Simulation summary

amorphous oxide of Ga and Zn in the atomic ratio 1:5, Zn atom (neighbours O at 1.89, 1.93, 1.94 and 2.02 Å; nearest metal Ga at 2.95 Å; 3.18 Å from the defect) at an O vacancy (charge +1; the missing O was bonded to 2 Ga and 1 Zn; nearest metals Ga at 1.4 Å, Ga at 1.7 Å, Zn at 2.6 Å, Zn at 3.1 Å and Zn at 3.2 Å); LAK on r²SCAN geometries (remark: a learned potential made the glass; the structure isn't a minimum in HSE06; this form is never the stable one in HSE06); s-projected atomic spin population (PAW sphere): -0.001 electrons; p-orbital spin population in the atom's PAW sphere: -0.002 electrons; on-site d spin population (PAW sphere): 0.000 electrons
polar orthorhombic (Pca21) HfO2 with Fe on 6.25% of the cation sites and compensating vacancies on 1.56% of the O sites, stress-free, one Hf30Fe2O63 SQS, monodomain, 1 = long axis, 3 = polarization direction with fluorite as the nonpolar reference; DFT (r2SCAN) (remark: not checked against measurements); piezoelectric coefficient e33: -1.56 C m⁻²; piezoelectric coefficient e31: -2.45 C m⁻²; piezoelectric coefficient e32: -1.76 C m⁻²; piezoelectric coefficient e15: -0.38 C m⁻²; piezoelectric coefficient e24: 0.56 C m⁻²
Ni cluster with 5 atoms on Rh(111), minimum-energy piled-up or vertical arrangement; DFT-PBEsol; minimum intra-cluster Ni-Ni bond length: 2.30 Å; minimum distance to surface Rh atoms: 2.37 Å; net atomic charge summed over the cluster, Bader method: 0.48 e; ms of the cluster (Hirshfeld, net): 3.6 μ_B; adhesion energy from a single-point free-cluster reference at the supported geometry (positive if bound): 10.18 eV
TiIrGe (Pnma), r2SCAN-relaxed structure, b < a < c; LAK; areal ballistic conductance for transport normal to the (001) plane: 0.508 ×10¹⁵ S/m²; areal ballistic conductance for transport normal to the (100) plane: 0.373 ×10¹⁵ S/m²; areal ballistic conductance for transport normal to the (010) plane: 0.413 ×10¹⁵ S/m²; areal ballistic conductance for transport normal to the (110) plane: 0.388 ×10¹⁵ S/m²; areal ballistic conductance for transport normal to the (101) plane: 0.449 ×10¹⁵ S/m²; areal ballistic conductance for transport normal to the (011) plane: 0.450 ×10¹⁵ S/m²
H3PO4-induced splitting of InCl2(H2O)-NH2 (InN model cluster) at its In–N bond under aqueous conditions, microsolvated by 3 extra waters, 1 mol/L etchant, metal binds the entering ligand first; r²SCAN-D4/SMD//B3LYP-D4 (remark: this method missed its lab check; the change with temperature is unreliable; the metal has fewer neighbors than in many solids, so may react far more easily than its film; the metal may hold too few waters; ωB97M-V's barriers on metals are below measured ones); log10 k (Eyring, per bond, k in s⁻¹, 80 °C, 1 M etchant): 3.0; log10 k (Eyring, per bond, k in s⁻¹, 160 °C, 1 M etchant): 4.8
pseudomorphic gold on tantalum (110); rev-vdW-DF2 (remark: the same calculation in r2SCAN+rVV10 missed its lab check on wetting); wetting energy per atom for monolayer 1 (relative to unstrained bulk metal, negative if wetting is favorable): -0.79 eV; formation energy per atom of monolayer 2 relative to the unstrained bulk metal: -0.16 eV; formation energy per atom of monolayer 3 relative to the unstrained bulk metal: 0.07 eV; difference in surface energy between the 1 ML-covered and clean substrate, film atoms referenced to the bulk metal: -1.65 J/m²; adsorption energy per atom of the first monolayer, free-atom reference (positive = exothermic): 4.16 eV; energy change per atom on swapping the first monolayer with the substrate's outermost layer: 1.09 eV
isolated neutral Na–As atom pair, projectile: Na, target: As at rest, energy: lab frame, scattering: classical, potential: repulsive part, state: lowest found; scalar-relativistic r²SCAN (remark: not checked against measurements); Sn at 131 eV: 136 eV Å²; Sn at 392 eV: 242 eV Å²; Sn at 1307 eV: 393 eV Å²; Sn at 3921 eV: 536 eV Å²
H on O's site in a stack of monoclinic HfO2(010) between Pt(111) electrodes, 1.7 Å from the terminating plane of the electrode at interface 1, local bonding 2 Hf + 1 Pt, density per area 9.4×10¹³ cm⁻²; LAK (remark: one site in one model; run without spin; only its sign was checked against measurements); change in electron barrier height, ΔΦB,n (positive = higher EWF): -0.28 eV